Calculated properties

compound, space group, case, functional, remark, result
amorphous Al2O3 on amorphous SiO2, -, "O vacancy with added 2 F (charge 0; 1.8 Å into the amorphous Al2O3 from the interface; nearest its centre are F at 1.1 Å, F at 1.6 Å and Al at 2.0 Å) in a stack", PBEsol on HSE06 geometries, atoms' shifts narrowly missed their lab check; one small model of the interface; includes a wider rearrangement of the stack, "initial-state contribution to the defect-induced Al 2p binding-energy shift of an atom 2.0 Å from the defect's center 0.41 eV; initial-state contribution to the defect-induced Al 2p binding-energy shift of an atom 2.2 Å from the defect's center 0.65 eV; defect-induced O 1s XPS binding energy shift in the initial-state approximation for the one atom of the lower-valued of 2 types located 2.5 Å from the center of the defect 0.18 eV; defect-induced O 1s BE shift without final-state effects (mean of 2 atoms 2.5 Å from the defect center, higher signed value of the 2 site types there) 0.36 eV; initial-state contribution to the defect-induced Al 2p binding-energy shift of an atom 2.6 Å from the defect's center -0.08 eV; initial-state contribution to the defect-induced O 1s binding-energy shift of an atom 2.9 Å from the defect's center 0.43 eV"
amorphous Ga2O3, -, "O atom (bonded to 3 Ga; 2.82 Å from the defect) at interstitial H (charge -1; as H on metal; nearest metals Ga at 1.6 Å, Ga at 2.0 Å, Ga at 3.1 Å, Ga at 3.6 Å and Ga at 3.6 Å)", HSE06 on r2SCAN geometries, such values missed their lab check; a learned potential made the glass; usually not the lowest form at this charge, ¹⁷O quadrupolar coupling constant C_Q 5.01 MHz
(110) surface of germanium with every outermost atom terminated by a single hydrogen atom, -, "etch step (*Ge)(*GeH)2Ge(NH2) + HCl(g) → (*Ge)(*GeH)GeCl(NH2) + *GeH2 (HCl breaking the Ge-Ge chain bond), A_cell = 1.36 nm²", HSE06-D3(BJ)//r2SCAN+rVV10, r2SCAN+rVV10 missed its lab check on barriers; a higher saddle may lie on the way, energy of the transition state with respect to the infinitely separated reactants 1.44 eV; reverse barrier 0.66 eV
a Si vacancy near the interface of SiO2 on relaxed Si0.5Ge0.5(001), -, "0.8 Å into the Si0.5Ge0.5 from interface 2, at a site bonded to 1 Ge + 2 O + 1 Si", HSE, one site in one model, "total spin magnetisation in charge state 0 0.00 Bohr magnetons; shortest O–Si separation across the vacancy, charge state 0 1.69 Å"
HfO2 on SiO2 (both amorphous), -, "O atom (bonded to 1 O at 1.32 Å, 1 Si at 1.79 Å and 1 Hf at 2.32 Å; bonded to the added O; 0.2 Å into the amorphous SiO2 from the interface) at interstitial O (charge +1; spin moment 1 μB; 0.6 Å into the amorphous HfO2 from the interface) in a stack", HSE, one small model of the interface; a lower structure may be missing, IAO partial charge on O in the ground state -0.30 e
wurtzite indium mononitride, "P63mc, hexagonal", "interstitial Fe, defects with charge +2 and 4 unpaired electrons, no phonon scattering by free carriers, mean over crystal directions", r2SCAN + T-matrix and Boltzmann transport, this method missed its lab check on dopants that give free carriers; the defect's scattering is probably a little low; leaves out scattering by the defect's spin or reorientation, defect concentration for a 10% reduction in lattice thermal conductivity at 300 K 4.3e+18 per cm³; defect concentration for a 50% reduction in lattice thermal conductivity at 300 K 7e+19 per cm³
monoclinic ZrO2, P21/c, "interstitial N, net spin 0 μB at charge +1 and 1 μB at charge 0, in a metastable form at charge +1", r²SCAN, a lower electronic state was found; one charge is never the lowest (negative U); such values missed their lab check, Franck–Condon relaxation energy in charge state +1 after a vertical transition from charge state 0 1.65 eV
Pd diffusion along the (11-22)[1-100] symmetric tilt grain boundary in hcp Ru, -, -, GGA-PBEsol, the same calculation in r2SCAN missed its lab check, substitutional palladium energy relative to the most stable palladium state there 0.00 eV; energy of the Pd_Ru–V_Ru pair relative to the most stable Pd state there 2.26 eV
"thermal ALD of Ir on Ir(100) from Ir(acac)3, then O3", -, "doses: 10 Pa for 2 s then 100 Pa for 10 s, with 5 s purges, acac: acetylacetonate", a mean-field microkinetic model on optB88-vdW//rev-vdW-DF2 (worse than guessing on published processes), "this model missed its lab check; the model has no sink for the precursor's carbon, so any that stays limits growth; no sign that the precursor is stable; saturation is unsure, as dense layers rebuild the surface; near this end, the outcome rests on a by-product's vapour pressure, which is very unsure; near this end, etching may be this functional's error", "highest temperature of the ALD window, scanned from 50 to 400 °C 375 °C"
B1 magnesium monoxide, -, "Mg-site Cr, neutral charge state, spin magnetic moment 4 μB", PBEsol (partly with r2SCAN force constants) + T-matrix and Boltzmann transport, the same calculation in r2SCAN missed its lab check; leaves out scattering by the defect's spin or reorientation; may not be converged in the phonon mesh; sensitive to a small gap between the defect's levels, defect concentration for a 10% reduction in lattice thermal conductivity at 300 K 4.1e+19 per cm³; defect concentration for a 50% reduction in lattice thermal conductivity at 300 K 7e+20 per cm³
"amorphous multicomponent oxide with In, Ga and Zn cations in a mole ratio of 3:1:2", -, "Zn atom (neighbours O at 1.88, 1.93, 1.99 and 2.11 Å; nearest metal Ga at 3.14 Å; 2.43 Å from the defect) at interstitial H (charge +1; as a hydroxyl; nearest metals Zn at 2.4 Å, In at 2.5 Å, Zn at 2.7 Å, In at 2.8 Å and Ga at 2.8 Å)", HSE06 ΔSCF on r2SCAN geometries, "not checked against measurements; a learned potential made the glass; without the cell's charged background, about 0.2 eV higher per unit of positive charge", Zn 2p core-level shift (CLS) from the mean Zn binding energy in the pristine film 0.44 eV
reaction Mo(PhMe)2(g) + 20/3 (CH3)2NNH2(g) → Mo(s) + 20/3 CH3NCH2(g) + 20/3 HCN(g) + 22/3 CH4(g), -, -, RPBE//rev-vdW-DF2, "this method missed its lab check, putting depositions too far uphill", ΔE_elec of reaction 0.17 eV; Gibbs free energy of reaction at 200 °C and 1 bar partial pressure of each gas -11.47 eV; Gibbs free energy of reaction at 300 °C and 1 bar partial pressure of each gas -13.57 eV; Gibbs free energy of reaction at 400 °C and 1 bar partial pressure of each gas -15.67 eV
cluster of 6 Zn atoms on the clean β-Mo2N(001) surface, -, most favorable lying-down configuration, GGA-PBEsol, -, "r_min(Zn-Zn) within the cluster 2.85 Å; distance to the nearest surface N atom 2.09 Å; cluster charge by Bader (QTAIM) partitioning -0.26 e; total Hirshfeld spin moment of the cluster 0.0 Bohr magnetons; E_adh (vs. isolated cluster at its as-adsorbed geometry, positive if bound) 10.07 eV"
addition WOCl4(g) + HCOOH(g) → W(HCOO)(OH)Cl4(g), -, -, transition-state theory with Eckart tunneling on r2SCAN-D4//ωB97X-D3(BJ), not checked against measurements; may be far slower at low pressure, "log10 rate constant (cm3 molecule-1 s-1, 100 °C, high-P limit) -19.0; log10 rate constant (cm3 molecule-1 s-1, 200 °C, high-P limit) -18.0; log10 rate constant (cm3 molecule-1 s-1, 300 °C, high-P limit) -17.2; log10 rate constant (cm3 molecule-1 s-1, 400 °C, high-P limit) -16.7"
protolysis reaction PtF6(g) + CH3CH(CH3)OH(g) → Pt(CH3CH(CH3)O)F5(g) + HF(g), -, -, PBE0-D3(BJ) on a saddle from the learned potential OrbMol-v2, not checked against measurements; DFT didn't confirm this saddle; strong spin-orbit coupling is left out, "triplet-path energy of transition state 1 of 2 relative to the isolated reactants (electronic, no ZPE) -36.2 kJ mol⁻¹"
"(111) facet of In2O3 in the bixbyite structure, hydroxylated to 3.4 bridging OH per nm²", -, "O atom (in CHO2; bonded to C, and to In of the surface; one of 2 alike) of the adsorbed product of the step OH* + HCOOH → O2CH* + H2O, adsorption density 0.56 nm⁻²", r2SCAN+rVV10, the product may have lower forms, internuclear distance of the oxygen-carbon bond 1.25 Å; distance from adsorbate O to the bonded surface In atom 2.21 Å; z coordinate relative to the highest non-hydrogen atom of the slab without adsorbate 0.7 Å
"amorphous multicomponent oxide with In, Ga and Zn cations in a mole ratio of 1:2:1", -, "Ga atom (bonded to 4 O; 3.32 Å from the defect) at interstitial H (charge +1; as a hydroxyl; nearest metals Ga at 2.4 Å, Zn at 2.6 Å, Ga at 2.7 Å, Ga at 3.3 Å and In at 3.4 Å)", HSE06 on r2SCAN geometries, "such values missed their lab check; a learned potential made the glass; the sign means little, as η is near 1", gallium-71 quadrupolar coupling C_Q -12.0 MHz
β-Si3N4(0001) with 6.0 NH2 and 6.0 NH per nm², -, "N atom (in a molecule with no bond to the surface; bonded to H, N and C; donating an H bond to N) of intact adsorbed benzotriazole, coverage 0.67 per nm²", HSE06 ΔSCF on r2SCAN+rVV10 geometries, not checked against measurements, "core-level N 1s binding-energy shift (relative to N bonded to H, C and N in gaseous benzotriazole) -2.24 eV"
Si(110) surface capped with one H per outermost atom and then modified by adding HCl at an areal density of 2.4 nm⁻², -, "recoil ejection of Cl from the surface, Cl atom 1.01 Å below the topmost atom, with 1 Cl-Si bond to the surface, recoil along the outward surface normal, 1.25 nm² cell, 0 K", r²SCAN, Bader's method divides the host's own bonds unreliably, pre-recoil average Bader net charge of the silicon atoms bonded to it 1.80 e
"α-Al2O3(0001) (hydroxylated, bridging OH: 15.3 nm⁻²)", -, "band of the bend of OH bonded to two Al (mixed with the rock of CH3 bonded to Al; the 2nd highest in wavenumber of 3 such; 2 modes per cell) at the reacting site after the step O-SiMe3* + Al2Me6 → O-Al2Me5* + SiMe4 (earlier: SiMe3(NMe2) binds at O-H and loses NMe2 as HNMe2), 1.4 nm² per periodic cell", rev-vdW-DF2, "such values missed their lab check in r2SCAN+rVV10; the product may have lower forms; less sure, as it couples to atoms that were held", intensity-weighted mean harmonic frequency 853 cm⁻¹
gaseous CaF2, -, name: calcium difluoride, G0W0@ωB97X-D3(BJ)//ωB97X-D3(BJ), not checked against measurements, "binding energy of occupied level 2 counted down from the HOMO, degenerate levels counted once 12.8 eV; binding energy of occupied level 3 counted down from the HOMO, degenerate levels counted once 13.5 eV; binding energy of occupied level 4 counted down from the HOMO, degenerate levels counted once 33.6 eV"
GaAs(110) with full OH coverage of the surface Ga sites and full H coverage of the surface As sites (one per site), -, "reaction O-H* + InMe3 → O-InMe2* + CH4 (first ligand exchange), in-plane supercell area 1.35 nm²", r2SCAN+rVV10, not checked against measurements, "adsorption energy before reaction (negative if bound) -1.12 eV; reaction energy from separated reactants to separated products -1.76 eV; pre-desorption reaction energy, from separated reactants to adsorbed products -1.96 eV; desorption energy of the gaseous product 0.19 eV"
Pd diffusion in bulk fcc Rh, -, -, RPBE, the same calculation in r2SCAN missed its lab check, "Ea (diffusion, incl. any defect formation) 3.31 eV"
amorphous Ga-Zn oxide (Ga:Zn = 2:1), -, "H atom (neighbours Ga at 1.61 Å (which has 4 O), Zn at 1.87 Å (4 O); nearest O at 2.43 and 2.46 Å) at an O vacancy with one H 2.5 Å away (charge -1; as H on metal; the missing O was bonded to 2 Ga and 2 Zn; the metals nearest to the vacant site are Zn at 1.6 Å, Ga at 2.1 Å, Ga at 2.2 Å, Zn at 2.4 Å and Ga at 3.6 Å)", HSE06 on r2SCAN geometries, "such values missed their lab check, which had only other elements; a learned potential made the glass; metals trap two of the electrons", ²H quadrupole coupling C_Q (eQV_zz/h) 0.080 MHz; EFG tensor asymmetry 0.22